Calculated properties

Calculations on a V_O–F complex near the Al2O3/cation-terminated In0.5Ga0.5As(001) interface (0.1 Å into In0.5Ga0.5As from interface 1 (cation-terminated top (001) face of In0.5Ga0.5As, in contact with Al2O3)) with hybrid DFT (HSE06) (remark: one site in one model; this method missed its lab check) yield an A_iso(115In) of the atom with the highest spin population, q = 0 of 5793.3 MHz.
Calculations on the P vacancy-H complex in the near-interface region of Al2O3 on In-terminated (001) InP (2.0 Å into InP from interface 1 (cation-terminated top (001) face of InP, in contact with Al2O3)) with hybrid DFT (HSE06) (remark: one site in one model; this method missed its lab check) yield an A_iso(115In) of the atom with the highest spin population, q = +1 of 4629.0 MHz.